First-principles data

1. H abstraction from NH₃* by Me-amd* yielding NH₂* and HMe-amd* on the (0001) surface of cobalt, HMe-amd: N,N'-dimethylacetamidine, Me-amd: N,N'-dimethylacetamidinate: harmonic transition-state theory on RPBE//rev-vdW-DF2 common logarithm of the rate constant of the forward reaction in s⁻¹ per site, at 200 °C and unit coverages -0.3, common logarithm of the rate constant of the forward reaction in s⁻¹ per site, at 300 °C and unit coverages 1.7, common logarithm of the rate constant of the forward reaction in s⁻¹ per site, at 400 °C and unit coverages 3.1, base-10 logarithm of the per-site reverse rate constant in s⁻¹ at 300 °C and unit coverages 9.2
2. zircon-type ZrSiO₄, pair made of a nitrogen atom occupying an oxygen lattice site and a lanthanum atom occupying a zirconium lattice site, ground-state configuration in each charge state: DD-r2SCAN (remark: the pair may not be bound; not checked against measurements) relaxation volume in charge state -1 with the Fermi level at the valence band maximum 19.7 Å^3, relaxation volume in charge state -1 with the Fermi level at the conduction band minimum 15.4 Å^3
3. gas-phase dissociative electron attachment e⁻ + SbCl2(NEtMe) → SbCl(NEtMe)⁻ + Cl: ωB97M-V//ωB97X-D3(BJ) (remark: not checked against measurements) 0 K thermochemical limit for the reaction 1.92 eV
4. diamond-cubic Ge (space group Fd-3m), Ga on Ge's site next to interstitial Li, in its lowest form at each charge: hybrid DFT (HSE06) hydrostatic strain-induced shift in formation energy for charge state q = 0 at ΔV/V = -1.5% 52 meV, hydrostatic strain-induced shift in formation energy for charge state q = 0 at ΔV/V = +1.5% -50 meV, strain-induced change in formation energy of the defect in charge state 0, most favourable orientation, (001) biaxial strain of -2% 92 meV, strain-induced change in formation energy of the defect in charge state 0, most favourable orientation, (001) biaxial strain of +2% -86 meV, change in defect formation energy at -1% strain under uniaxial stress along [110] for charge state 0, most favorable orientation 20 meV, change in defect formation energy at +1% strain under uniaxial stress along [110] for charge state 0, most favorable orientation -24 meV
5. W_3 on clean hexagonal La₂O₃(0001), adsorbed without reacting with the surface: rev-vdW-DF2 (remark: the same calculation in r2SCAN+rVV10 missed its lab check) energy of the heaped or upright form relative to the flat-lying form 1.74 eV
6. MgZn₃Se₄ (space group P4̄3m, no. 215), sodium atom occupying a zinc lattice site, alloy with an ordered atomic arrangement: hybrid DFT (HSE06) (remark: a lower state may be missing; a charge may not be stable; not checked against measurements) spectral width of the emission at room temperature (e⁻ capture, initial q = 0) 0.33 eV
7. CoSi₂ (space group Fm3̄m, no. 225), cleavage through a sheet of F on Si sites in the (111) plane, fluorite lattice, F sheet at 2.05 per nm² = 1 per 4 2D primitive cells, neutral cell, interplanar spacing at the cut 1.53 Å, Si termination on both cleaved faces: DFT (r2SCAN) rigid decohesion energy at an opening of 0.25 Å 0.339 J m-2, rigid decohesion energy at an opening of 0.45 Å 0.831 J m-2, rigid decohesion energy at an opening of 0.65 Å 1.321 J m-2, rigid decohesion energy at an opening of 0.9 Å 1.816 J m-2, rigid decohesion energy at an opening of 1.4 Å 2.400 J m-2, rigid decohesion energy at an opening of 2.2 Å 2.726 J m-2
8. HfO₂ in the monoclinic P21/c phase, anion-doped with S on 1.56% of anion sites, Hf₃₂O₆₃S supercell, zero stress: DFT (LDA) (remark: not checked against measurements) ⟨ε∞⟩ 5.12
9. Q³ α-cristobalite SiO₂(101) surface (4.9 SiOH nm⁻²), band of the Si-O stretch of OH bonded to Si (2 modes per cell) at the reacting site after the step Hf-O-H* + InMe3 → Hf-O-InMe2* + CH4 (earlier: HfCl4 binds at O-H and loses Cl as HCl, then H2O replaces the grafted group's Cl with OH, releasing HCl (three times)), cell covering 1.6 square nanometres: DFT-PBEsol (remark: the product may have lower forms) average length of the stretching bonds 1.622 Å
10. Si-N bond-breaking reaction in wet etching of silicon nitride by aqueous F⁻ (cluster model SiF₃-N(SiH₃)₂), 1 additional explicit water molecule(s), etchant 1 mol/L, associative pathway: ωB97M-V/C-PCM//B3LYP-D4 (remark: this method missed its lab check; in ωB97M-V/SMD it lies below a neighboring minimum, so is no barrier from that side; with so few waters the separated reactants lie too high, so the etchant seems too reactive) ΔG of TS1 for Si-F bond formation at 25 °C with respect to the separate reactants 33.3 kJ mol⁻¹
11. amorphous In-Zn mixed oxide with a molar In-to-Zn ratio of 2:1, O atom (bonded to 4 In; 3.24 Å from the defect) at interstitial H (charge -1; as H on metal; nearest metals Zn at 1.7 Å, In at 1.9 Å, Zn at 2.8 Å, Zn at 3.0 Å and Zn at 3.4 Å): HSE06 on r2SCAN geometries (remark: such values missed their lab check; a learned potential made the glass; usually not the lowest form at this charge; includes a lasting rearrangement of the glass) ¹⁷O C_Q 2.14 MHz
12. amorphous In-Ga-Zn-O (In:Ga:Zn = 3:1:1), In atom (bonded to 7 O at 2.13 to 2.62 Å), quenched structure 7, no defects: HSE06 on r2SCAN geometries (remark: such values missed their lab check, which had only other elements; a learned potential made the glass) nuclear quadrupole interaction constant C_Q(¹¹⁵In) -180 MHz
13. gas-phase dissociative ionization e⁻ + CrO2(OEt)2 → CrO(OEt)2 + O⁺ + 2 e⁻: r2SCAN-D4//ωB97X-D3(BJ) (remark: not checked against measurements; the double hybrid and the other functionals disagree) 0 K thermochemical limit for the reaction 19.02 eV
14. silicon and cerium co-doped HfO₂, monoclinic P21/c polymorph, 3.12% and 3.12% of cation sites respectively, fully relaxed Hf₃₀SiCeO₆₄ supercell, one special quasi-random structure: DFT-PBEsol tr(ε^S)/3 (static, relative) 18.8, lowest principal low-frequency permittivity at constant strain, electronic plus ionic 16.0, intermediate principal static dielectric constant (strain-clamped) 18.9, greatest principal value of the static relative permittivity tensor at zero strain change 21.4
15. Zn_4 cluster supported on a MoS₂ monolayer, energetically preferred flat adsorption geometry: r2SCAN+rVV10 shortest intracluster Zn–Zn distance 2.59 Å, min. distance to a surface sulfur atom 2.85 Å, net Bader charge of the cluster 0.55 e, total Hirshfeld spin moment of the cluster 0.0 μB, adhesion energy from a single-point free-cluster reference at the supported geometry (positive if bound) 1.30 eV
16. NiSi (space group Pnma, no. 62), Pt-C pair (Pt on Ni's site and C off-centre on a vacant Ni site), MnP prototype, 96-site cell, d_pair = 3.40 Å, d_sites = 3.85 Å, 2 host atoms neighboring both defects, C adjacent to 4 Si + 1 Ni: DFT (r2SCAN) shortest carbon-silicon distance 1.88 Å, displacement of C from the ideal lattice site 0.91 Å